We ran LAK on r2SCAN geometries on an O atom (bonded to 1 In and 3 Zn; 3.18 Å from the defect) at an O vacancy (charge 0; the missing O was bonded to 2 In and 2 Zn; nearest metals Zn at 1.7 Å, In at 1.8 Å, In at 2.1 Å, Zn at 2.9 Å and Zn at 3.5 Å) in amorphous In-Zn mixed oxide with a molar In-to-Zn ratio of 1:2 (remark: such values missed their lab check; a learned potential made the glass; it may ionize in a larger cell) and found that its quadrupole coupling C_Q of ¹⁷O is 2.56 MHz.